First-principles data

crystal; symmetry; case; functional; remark; result
Pd11SiIn4; C2; far pair; TM; -; mean density of states in a window of roughly ±0.4 eV centred on E_F 0.414 states/eV per atom
MoWNbS6; P3m1, No. 156; point defect Sb_S (site 1 of 6), substituted fraction x = 1/24; HSE06+D3(BJ); -; mean density of states in a window of roughly ±0.4 eV centred on E_F 0.133 states/eV per atom
ScY4Se7; Cm, No. 8; neutral point defect Sc_Y (site 2 of 4), supercell of 36 atoms; hybrid DFT (HSE06); -; mean density of states in a window of roughly ±0.4 eV centred on E_F 0.146 states/eV per atom
MgRu2Ge2; I4/mmm; Mn substituting for Mg, 1 in 5; DFT (r2SCAN); -; "mean density of states in a window of roughly ±0.4 eV centred on E_F 0.354 states/eV per atom; DOS spin polarization near E_F -7.87 %; total spin magnetic moment of the cell 4.925 Bohr magnetons; largest on-site spin moment 4.637 Bohr magnetons"
AlTi2; P-62m, No. 189; neutral point defect Ti_Al, supercell of 36 atoms; DFT (LDA); -; mean density of states in a window of roughly ±0.4 eV centred on E_F 0.898 states/eV per atom
TiSi3TaC5; P3m1, No. 156; point defect N_C (site 2 of 5), substituted fraction x = 1/20; HLE17; -; mean density of states in a window of roughly ±0.4 eV centred on E_F 0.199 states/eV per atom
ZnMg14Si; P-6m2, No. 187; -; DFT (PBEsol); -; mean density of states in a window of roughly ±0.4 eV centred on E_F 0.411 states/eV per atom
Ga4Pt2Ca3; C2/m, No. 12; point defect Co_Pt, substituted fraction x = 1/6; DFT (PBEsol); -; mean density of states in a window of roughly ±0.4 eV centred on E_F 0.527 states/eV per atom
ZrMoCr2C2; P4mm; -; DFT (LDA); -; mean density of states in a window of roughly ±0.4 eV centred on E_F 0.639 states/eV per atom
PtIr3Y2Si4; P-4m2, No. 115; neutral point defect Pt_Si (site 3 of 3), supercell of 30 atoms; r2SCAN+D3(BJ); -; mean density of states in a window of roughly ±0.4 eV centred on E_F 0.458 states/eV per atom
WTiZr3Si3; P-6c2, No. 188; point defect Hf_Zr, substituted fraction x = 1/12; r2SCAN-L; -; mean density of states in a window of roughly ±0.4 eV centred on E_F 0.597 states/eV per atom
Nb2BaNaO6; P4/mmm, No. 123; point defect Sr_Ba, with 16.7% strontium; hybrid DFT (HSE06); -; mean density of states in a window of roughly ±0.4 eV centred on E_F 0.145 states/eV per atom
MnV2O4; I41/amd; Cr substituting for Mn, 1 in 4; DFT (PBEsol); not the ground state; "mean density of states in a window of roughly ±0.4 eV centred on E_F 0.679 states/eV per atom; DOS spin polarization near E_F 63.16 %; total spin magnetic moment of the cell 33.39 Bohr magnetons; largest on-site spin moment 3.962 Bohr magnetons"
GaCo4Se8; I-4m2, No. 119; -; DFT (r2SCAN); -; mean density of states in a window of roughly ±0.4 eV centred on E_F 0.538 states/eV per atom
Hf3Si2; P4/mbm, No. 127; -; mBEEF; -; mean density of states in a window of roughly ±0.4 eV centred on E_F 0.649 states/eV per atom
Ta2Mo2S7Te; P3m1; -; rev-vdW-DF2; -; mean density of states in a window of roughly ±0.4 eV centred on E_F 0.394 states/eV per atom
Ge4Si11C; Cm, No. 8; -; DFT (LDA); -; mean density of states in a window of roughly ±0.4 eV centred on E_F 0.066 states/eV per atom
Zr3C2Si; P6_3/mmc, No. 194; -; BEEF-vdW; -; mean density of states in a window of roughly ±0.4 eV centred on E_F 0.296 states/eV per atom
TaWSe2Te2; P3m1; As substituting for Se (site 2 of 4), 1 in 12; optB88-vdW; -; mean density of states in a window of roughly ±0.4 eV centred on E_F 0.408 states/eV per atom
GaAg3Y4; R-3m, No. 166; neutral point defect V_Y (next to 7 Ag and 1 Ga), supercell of 32 atoms; hybrid DFT (HSE06); -; mean density of states in a window of roughly ±0.4 eV centred on E_F 0.572 states/eV per atom
Co4CaP2; P4_2/mnm, No. 136; -; DFT (LDA); -; mean density of states in a window of roughly ±0.4 eV centred on E_F 1.002 states/eV per atom
C40 tantalum digermanide; -; -; TPSS; -; mean density of states in a window of roughly ±0.4 eV centred on E_F 0.319 states/eV per atom
Sn3ZnPt4Ca2; C222, No. 21; point defect In_Sn (4-fold site), substituted fraction x = 1/9; DFT (LDA); -; mean density of states in a window of roughly ±0.4 eV centred on E_F 0.494 states/eV per atom
V2UO6; P-31m, No. 162; point defect In_V, substituted fraction x = 1/6; DFT (PBEsol); doubtful; "mean density of states in a window of roughly ±0.4 eV centred on E_F 0.668 states/eV per atom; DOS spin polarization near E_F 87.08 %"